optB88-vdW predicts that the (100) surface of tetragonal Nb-V-Pd compound Nb$_6$VPd in I4/mmm (11.4 Å film) (remark: doubtful: it includes the strain energy of another functional's geometry) has a surface energy σ of 2.25 J m-2. HSE06 gives the (101) surface of tetragonal Ca-Zn-Ga compound Ca$_5$Zn$_4$Ga in P4/mmm (7.1 Å film) (remark: doubtful: it includes the strain energy of another functional's geometry) a surface energy σ of 0.83 J m-2. PBEsol gives the (001) surface of monoclinic Ag-Zn-Ga compound Ag$_2$Zn$_8$Ga in C2/m (12.7 Å film) a surface energy σ of 1.05 J m-2. PBEsol gives the (010) surface of orthorhombic Y$_2$SSe$_2$ in Immm (5.6 Å film) a surface energy σ of 0.43 J m-2. vdW-DF-C09 gives the (110) surface of tetragonal Ca-Zr-Zn compound CaZr$_4$Zn$_5$ in P4/mmm (9.5 Å film) a surface energy σ of 1.83 J m-2. SevenNet-0 (machine-learned potential) gives the (10$\bar{1}$0) surface of hexagonal tungsten iron phosphide (W$_2$Fe$_3$P) in P6$_3$/mmc (8.2 Å film) a surface energy σ of 2.52 J m-2. r2SCAN+D3(BJ)-ATM gives the (110) surface of YScCu in I4mm (11.7 Å film) a surface energy σ of 1.27 J m-2. PBEsol gives the (110) surface of tetragonal Sc-Co-Cu compound Sc$_3$CoCu$_2$ in P4/mmm (8.9 Å film) a surface energy σ of 1.46 J m-2. HSE06 gives the (110) surface of Y3ScIn4 in P4/mmm (10.3 Å film) (remark: doubtful: it includes the strain energy of another functional's geometry) a surface energy σ of 0.93 J m-2. PBEsol gives the (110) surface of orthorhombic cesium nickel telluride (Cs$_2$Ni$_3$Te$_4$) in Fmmm (8.5 Å film) a surface energy σ of 0.58 J m-2. HSE06 gives the (10$\bar{1}$0) surface of trigonal iron cobalt germanide (Fe$_2$Co$_3$Ge) in P$\bar{3}$m1 (6.9 Å film) (remark: doubtful: it includes the strain energy of another functional's geometry) a surface energy σ of 2.35 J m-2. LDA gives the (110) surface of orthorhombic cesium oxide (CsO) in Cmce (13.3 Å film) (remark: doubtful: it includes the strain energy of another functional's geometry) a surface energy σ of 0.36 J m-2. HSE06 gives the (110) surface of tetragonal Hf-Au-Cu compound Hf$_2$Au$_3$Cu in P4mm (7.4 Å film) (remark: doubtful: it includes the strain energy of another functional's geometry) a surface energy σ of 1.30 J m-2. r2SCAN+SOC gives the (10$\bar{1}$0) surface of trigonal Y-Ga-Al compound YGa$_3$Al$_2$ in P$\bar{3}$m1 (15.7 Å film) (remark: doubtful: it includes the strain energy of another functional's geometry) a surface energy σ of 0.99 J m-2. BEEF-vdW gives the (100) surface of Cu8In in I4/mmm (15.5 Å film) (remark: doubtful: it includes the strain energy of another functional's geometry) a surface energy σ of 1.38 J m-2. HSE06 gives the (100) surface of tetragonal Ba$_2$Fe$_2$OSe$_2$F$_2$ in I4/mmm (8.2 Å film) (remark: doubtful: it includes the strain energy of another functional's geometry) a surface energy σ of 0.86 J m-2.